DFT results

## methylated amorphous SiO$_2$ with 2.8 Si-CH$_3$/nm² and 1.4 OH/nm² (model of SiOCH), bis(cyclopentadienyl)cobalt adsorbed on a full inhibitor layer of (dimethylamino)trimethylsilane (bound by SiMe3(NMe2) + H* → SiC3H9* + C2H7N; 0.7 per nm²), 1.45 nm² of surface per supercell
r2SCAN+rVV10 results
remark: one patch of a glass that a learned potential made; the slab may have a lower form
shortest distance from the molecule's H to the surface's O: 2.40 Å
height of the precursor's Co above the undisturbed layer's top heavy atom: 0.3 Å
net Bader charge of the adsorbed molecule: 0.01 e